Simulation summary

| crystal | space group | system | method | remark | formation energy relative to that of off-center O on Al's site, at the 1a Al site [eV] |
|---|---|---|---|---|---|
| Ni2Al3 | P-3m1 | O at a vacancy of Ni near Ni on Al's site, replacing one 1a Al atom | DFT (PBEsol) | not checked against measurements; it's magnetic in only some functionals | -1.23 |